formula  space group  case  functional  remark  total spin population on the Hf atoms [electrons]  total spin population on the La atoms [electrons]  total spin population on the O atoms [electrons]  total spin population on the Si atoms [electrons]
orthorhombic hafnium oxide (HfO2)  #29  complex formed by Si incorporated on the Hf sublattice and La incorporated on the Hf sublattice, defect charge 0, electron spin 1/2, point symmetry ~C1  PBEsol on HSE06 geometries  a lower, rearranged state exists; the electron may be partly the host's own  -0.01  0.01  1.00  0.00